DFT results

amorphous SiO_x (x = 1.5) in a supercell of composition Si44O66, reaction Si-O + HF → Si-F + H-O of one molecule with one Si-O bond, at one 1.65 Å bond picked for a low product, with the attacked Si bonded to 2 O and 2 Si, and the leaving O to 2 Si at an angle of 153° to the bond, in the product by r2SCAN+rVV10 (remark: the glass is a bond-switching model) → atoms-in-molecules (AIM) charge on the Si undergoing attack 1.49 e, Bader charge of the leaving oxygen -1.43 e, Bader charge of the fluorine from the molecule -0.86 e, QTAIM charge of the transferred H atom 0.63 e
SiBCN (amorphous, 8 at% H, model formula Si28B24N54C8H10), reaction Si-C + NH3 → Si-NH2 + H-C of one molecule with one Si-C bond, at one 1.93 Å bond picked for a low transition state, with the attacked Si bonded to 3 N and 1 C, and the leaving C to 2 B and 2 Si at angles of 95°, 112° and 129° to the bond, with the molecule beside it, before it reacts by r2SCAN+rVV10 (remark: the glass is a bond-switching model) → atoms-in-molecules (AIM) charge on the Si undergoing attack 2.96 e, Bader charge of the leaving carbon -2.48 e, Bader charge of the nitrogen from the molecule -1.44 e, QTAIM charge of the transferred H atom 0.44 e
hydrogenated a-SiCN containing 39 atom % H (Si36N22C28H54 supercell), reaction Si-CH3 + H2S → Si-SH + CH4 of one molecule with one Si-CH3 bond, at one 1.87 Å bond picked as typical, with the attacked Si bonded to 1 H and 3 C, and the leaving C to 3 H and 1 Si at angles of 105°, 113° and 114° to the bond, at the transition state by r2SCAN+rVV10 (remark: the glass is a bond-switching model; the highest of 2 saddles) → atoms-in-molecules (AIM) charge on the Si undergoing attack 2.59 e, Bader charge of the leaving carbon -0.29 e, Bader charge of the sulfur from the molecule -0.60 e, QTAIM charge of the transferred H atom 0.17 e
glassy Si4O5N2, reaction Si-O + H2O → Si-OH + H-O of one molecule with one Si-O bond, at one 1.61 Å bond picked as typical, with the attacked Si bonded to 3 O and 1 N, and the leaving O to 2 Si at an angle of 149° to the bond, in the product by r2SCAN+rVV10 (remark: a learned potential made the glass; other bonds change too) → atoms-in-molecules (AIM) charge on the Si undergoing attack 3.23 e, Bader charge of the leaving oxygen -1.42 e, Bader charge of the oxygen from the molecule -1.52 e, QTAIM charge of the transferred H atom 0.62 e
hydrogenated amorphous silicon nitride (SiN:H) with 20% H (modelled as Si44N62H26), reaction Si-N + H2 → Si-H + H-N of one molecule with one Si-N bond, at one 1.71 Å bond picked as typical, with the attacked Si bonded to 4 N, and the leaving N to 3 Si at angles of 111° and 131° to the bond, with the molecule beside it, before it reacts by r2SCAN+rVV10 (remark: the glass is a bond-switching model) → atoms-in-molecules (AIM) charge on the Si undergoing attack 3.09 e, Bader charge of the leaving nitrogen -2.32 e, partial charge (Bader) on the attacking H of the molecule 0.01 e, QTAIM charge of the transferred H atom -0.04 e
glassy Si2N2O, reaction Si-O + H2O → Si-OH + H-O of one molecule with one Si-O bond, at one 1.67 Å bond picked for a low product, with the attacked Si bonded to 2 O and 2 N, and the leaving O to 2 Si at an angle of 89° to the bond, with the molecule beside it, before it reacts by r2SCAN+rVV10 (remark: a learned potential made the glass) → atoms-in-molecules (AIM) charge on the Si undergoing attack 3.18 e, Bader charge of the leaving oxygen -1.63 e, Bader charge of the oxygen from the molecule -1.38 e, QTAIM charge of the transferred H atom 0.66 e
hydrogenated amorphous silicon (a-Si:H) containing 10% hydrogen (H12Si108 supercell), reaction Si-Si + HF → Si-F + H-Si of one molecule with one Si-Si bond, at one 2.49 Å bond picked for a low transition state, with the attacked Si bonded to 4 Si, and the leaving Si to 4 Si at angles of 82°, 111° and 132° to the bond, with the molecule beside it, before it reacts by r2SCAN+rVV10 (remark: a learned potential made the glass) → atoms-in-molecules (AIM) charge on the Si undergoing attack -0.14 e, Bader charge of the leaving silicon -0.12 e, Bader charge of the fluorine from the molecule -0.80 e, QTAIM charge of the transferred H atom 0.69 e
amorphous SiO2 of ordinary density, built by bond switching, reaction Si-O + H2O → Si-OH + H-O of one molecule with one Si-O bond, at one 1.62 Å bond picked for a low transition state, with the attacked Si bonded to 4 O, and the leaving O to 2 Si at an angle of 122° to the bond, at the transition state by r2SCAN+rVV10 (remark: the glass is a bond-switching model; the attacked bond doesn't fully break) → atoms-in-molecules (AIM) charge on the Si undergoing attack 3.27 e, Bader charge of the leaving oxygen -1.56 e, Bader charge of the oxygen from the molecule -1.41 e, QTAIM charge of the transferred H atom 0.68 e
glassy MgSiO3, reaction Si-O + HF → Si-F + H-O of one molecule with one Si-O bond, at one 1.59 Å bond picked for a low transition state, with the attacked Si bonded to 4 O, and the leaving O to 1 Si and 2 Mg at angles of 90° and 135° to the bond, in the product by r2SCAN+rVV10 (remark: a learned potential made the glass; other bonds change too; the attacked bond doesn't fully break) → atoms-in-molecules (AIM) charge on the Si undergoing attack 3.25 e, Bader charge of the leaving oxygen -1.47 e, Bader charge of the fluorine from the molecule -0.88 e, QTAIM charge of the transferred H atom 0.63 e
borophosphosilicate glass (BPSG) with 3 B and 2 P atoms per 14 Si atoms (Si28B6P4O75 cell), reaction Si-O + H2 → Si-H + H-O of one molecule with one Si-O bond, at one 1.6 Å bond picked for a low transition state, with the attacked Si bonded to 4 O, and the leaving O to 2 Si at an angle of 149° to the bond, at the transition state by r2SCAN+rVV10 (remark: the glass is a bond-switching model; other bonds change too; a higher saddle may lie on the way) → atoms-in-molecules (AIM) charge on the Si undergoing attack 3.18 e, Bader charge of the leaving oxygen -1.62 e, partial charge (Bader) on the attacking H of the molecule -0.67 e, QTAIM charge of the transferred H atom 0.70 e
Si36O75H6 model of amorphous SiO2 with a 1:6 OH-to-Si ratio, reaction Si-OH + HCl → Si-Cl + H2O of one molecule with one Si-OH bond, at one 1.61 Å bond picked for a low transition state, with the attacked Si bonded to 4 O, and the leaving O to 1 H and 1 Si at an angle of 125° to the bond, with the molecule beside it, before it reacts by r2SCAN+rVV10 (remark: the glass is a bond-switching model) → atoms-in-molecules (AIM) charge on the Si undergoing attack 3.27 e, Bader charge of the leaving oxygen -1.46 e, Bader charge of the chlorine from the molecule -0.36 e, QTAIM charge of the transferred H atom 0.36 e
Si22C22O33H66 supercell representing low-k OSG (SiCOH) with one terminal methyl per Si, reaction Si-CH3 + H2 → Si-H + CH4 of one molecule with one Si-CH3 bond, at one 1.84 Å bond picked as typical, with the attacked Si bonded to 3 O and 1 C, and the leaving C to 3 H and 1 Si at angles of 111°, 111° and 111° to the bond, in the product by r2SCAN+rVV10 (remark: the glass is a bond-switching model) → atoms-in-molecules (AIM) charge on the Si undergoing attack 3.13 e, partial charge (Bader) on the attacking H of the molecule -0.67 e
amorphous organosilica (SiCOH) with a quarter of its siloxane linkages replaced by Si-CH2-Si (represented by Si32C16O48H32), reaction Si-O + HF → Si-F + H-O of one molecule with one Si-O bond, at one 1.62 Å bond picked for a low transition state, with the attacked Si bonded to 3 O and 1 C, and the leaving O to 2 Si at an angle of 127° to the bond, with the molecule beside it, before it reacts by r2SCAN+rVV10 (remark: the glass is a bond-switching model) → atoms-in-molecules (AIM) charge on the Si undergoing attack 3.14 e, Bader charge of the leaving oxygen -1.64 e, Bader charge of the fluorine from the molecule -0.79 e, QTAIM charge of the transferred H atom 0.75 e
SiCO glass without hydrogen (carbon content 9 at.%, represented by Si42C10O64), reaction Si-O + H2 → Si-H + H-O of one molecule with one Si-O bond, at one 1.68 Å bond picked for a low product, with the attacked Si bonded to 3 O and 1 C, and the leaving O to 2 Si at an angle of 125° to the bond, in the product by r2SCAN+rVV10 (remark: the glass is a bond-switching model) → atoms-in-molecules (AIM) charge on the Si undergoing attack 3.00 e, Bader charge of the leaving oxygen -1.45 e, partial charge (Bader) on the attacking H of the molecule -0.65 e, QTAIM charge of the transferred H atom 0.64 e
hydrogenated amorphous silicon-carbon alloy (a-SiC:H) with 42 at.% H (model composition Si40C44H60), reaction Si-C + HF → Si-F + H-C of one molecule with one Si-C bond, at one 1.95 Å bond picked as typical, with the attacked Si bonded to 1 H and 3 C, and the leaving C to 4 Si at angles of 108°, 109° and 110° to the bond, in the product by r2SCAN+rVV10 (remark: the glass is a bond-switching model) → atoms-in-molecules (AIM) charge on the Si undergoing attack 2.87 e, Bader charge of the leaving carbon -2.02 e, Bader charge of the fluorine from the molecule -0.88 e, QTAIM charge of the transferred H atom 0.03 e
carbon-doped oxide (SiCOH) with two CH3 for every three Si (amorphous Si27C18O45H54 model), reaction Si-O + H2S → Si-SH + H-O of one molecule with one Si-O bond, at one 1.62 Å bond picked as typical, with the attacked Si bonded to 3 O and 1 C, and the leaving O to 2 Si at an angle of 150° to the bond, at the transition state by r2SCAN+rVV10 (remark: the glass is a bond-switching model) → atoms-in-molecules (AIM) charge on the Si undergoing attack 2.98 e, Bader charge of the leaving oxygen -1.48 e, Bader charge of the sulfur from the molecule -0.59 e, QTAIM charge of the transferred H atom 0.64 e
organosilicate glass (SiCOH) with one methyl group to three Si (modelled as Si30C10O55H30), reaction Si-O + HF → Si-F + H-O of one molecule with one Si-O bond, at one 1.62 Å bond picked as typical, with the attacked Si bonded to 4 O, and the leaving O to 2 Si at an angle of 132° to the bond, in the product by r2SCAN+rVV10 (remark: the glass is a bond-switching model) → atoms-in-molecules (AIM) charge on the Si undergoing attack 3.28 e, Bader charge of the leaving oxygen -1.47 e, Bader charge of the fluorine from the molecule -0.84 e, QTAIM charge of the transferred H atom 0.67 e
fluorosilicate glass (SiOF) with 7% F (modelled as Si36F8O68), reaction Si-F + HCl → Si-Cl + HF of one molecule with one Si-F bond, at one 1.57 Å bond picked as typical, with the attacked Si bonded to 1 F and 3 O, and the leaving F to 1 Si, at the transition state by r2SCAN+rVV10 (remark: the glass is a bond-switching model) → atoms-in-molecules (AIM) charge on the Si undergoing attack 3.22 e, Bader charge of the leaving fluorine -0.79 e, Bader charge of the chlorine from the molecule -0.57 e, QTAIM charge of the transferred H atom 0.58 e
amorphous HfSiO4, reaction Si-O + H2O → Si-OH + H-O of one molecule with one Si-O bond, at one 1.62 Å bond picked as typical, with the attacked Si bonded to 4 O, and the leaving O to 2 Si at an angle of 140° to the bond, before the molecule comes by r2SCAN+rVV10 (remark: a learned potential made the glass) → atoms-in-molecules (AIM) charge on the Si undergoing attack 3.26 e, Bader charge of the leaving oxygen -1.64 e
glassy Zn2SiO4, reaction Si-O + H2O → Si-OH + H-O of one molecule with one Si-O bond, at one 1.66 Å bond picked as typical, with the attacked Si bonded to 4 O, and the leaving O to 2 Si and 1 Zn at angles of 120° and 121° to the bond, in the product by r2SCAN+rVV10 (remark: a learned potential made the glass; other bonds change too) → atoms-in-molecules (AIM) charge on the Si undergoing attack 3.23 e, Bader charge of the leaving oxygen -1.46 e, Bader charge of the oxygen from the molecule -1.49 e, QTAIM charge of the transferred H atom 0.66 e
glassy Si3N4, reaction Si-N + HCl → Si-Cl + H-N of one molecule with one Si-N bond, at one 1.65 Å bond picked as typical, with the attacked Si bonded to 4 N, and the leaving N to 2 Si at an angle of 129° to the bond, before the molecule comes by r2SCAN+rVV10 (remark: a learned potential made the glass) → atoms-in-molecules (AIM) charge on the Si undergoing attack 3.11 e, Bader charge of the leaving nitrogen -2.23 e
SiOCN (amorphous, 11 at% H, model formula Si40O40N18C10H14), reaction Si-C + H2O → Si-OH + H-C of one molecule with one Si-C bond, at one 1.88 Å bond picked as typical, with the attacked Si bonded to 2 O, 1 N and 1 C, and the leaving C to 2 H and 2 Si at angles of 106°, 106° and 129° to the bond, in the product by r2SCAN+rVV10 (remark: the glass is a bond-switching model) → atoms-in-molecules (AIM) charge on the Si undergoing attack 3.21 e, Bader charge of the leaving carbon -0.75 e, Bader charge of the oxygen from the molecule -1.50 e, QTAIM charge of the transferred H atom 0.05 e
silicon-rich hydrogenated amorphous silicon nitride (SiN:H) with 13% H (modelled as Si52N56H16), reaction Si-H + H2O → Si-OH + H2 of one molecule with one Si-H bond, at one 1.48 Å bond picked as typical, with the attacked Si bonded to 1 H, 2 N and 1 Si, and the leaving H to 1 Si, at the transition state by r2SCAN+rVV10 (remark: the glass is a bond-switching model) → atoms-in-molecules (AIM) charge on the Si undergoing attack 2.36 e, Bader charge of the leaving hydrogen -0.50 e, Bader charge of the oxygen from the molecule -1.40 e, QTAIM charge of the transferred H atom 0.43 e
hydrogenated a-SiCN containing 21 atom % H (Si46N32C26H28 supercell), reaction Si-N + NH3 → Si-NH2 + H-N of one molecule with one Si-N bond, at one 1.73 Å bond picked as typical, with the attacked Si bonded to 1 H, 2 N and 1 C, and the leaving N to 3 Si at angles of 123° and 126° to the bond, with the molecule beside it, before it reacts by r2SCAN+rVV10 (remark: the glass is a bond-switching model; other bonds change too) → atoms-in-molecules (AIM) charge on the Si undergoing attack 2.91 e, Bader charge of the leaving nitrogen -2.33 e, Bader charge of the nitrogen from the molecule -1.51 e, QTAIM charge of the transferred H atom 0.48 e
amorphous ZrSiO4, reaction Si-O + H2O → Si-OH + H-O of one molecule with one Si-O bond, at one 1.64 Å bond picked for a low transition state, with the attacked Si bonded to 4 O, and the leaving O to 1 Si and 2 Zr at angles of 100° and 137° to the bond, before the molecule comes by r2SCAN+rVV10 (remark: a learned potential made the glass) → atoms-in-molecules (AIM) charge on the Si undergoing attack 3.23 e, Bader charge of the leaving oxygen -1.49 e
glassy CaMgSi2O6, reaction Si-O + H2O → Si-OH + H-O of one molecule with one Si-O bond, at one 1.61 Å bond picked for a low transition state, with the attacked Si bonded to 4 O, and the leaving O to 1 Si and 3 Ca at angles of 94°, 105° and 136° to the bond, in the product by r2SCAN+rVV10 (remark: a learned potential made the glass; other bonds change too; the attacked bond doesn't fully break) → atoms-in-molecules (AIM) charge on the Si undergoing attack 3.22 e, Bader charge of the leaving oxygen -1.49 e, Bader charge of the oxygen from the molecule -1.49 e, QTAIM charge of the transferred H atom 0.65 e
amorphous Al2SiO5, reaction Si-O + HF → Si-F + H-O of one molecule with one Si-O bond, at one 1.57 Å bond picked for a low transition state, with the attacked Si bonded to 4 O, and the leaving O to 1 Si and 1 Al at an angle of 121° to the bond, before the molecule comes by r2SCAN+rVV10 (remark: a learned potential made the glass) → atoms-in-molecules (AIM) charge on the Si undergoing attack 3.24 e, Bader charge of the leaving oxygen -1.62 e